Calculated properties

According to hybrid DFT (HSE06), Cs3Rb3H3BrCl2 (space group Cm) (remark: doubtful: it includes the strain energy of another functional's geometry) has a mixing enthalpy with respect to R3m CsRbHCl and R3m CsRbHBr of 1.332 meV atom⁻¹.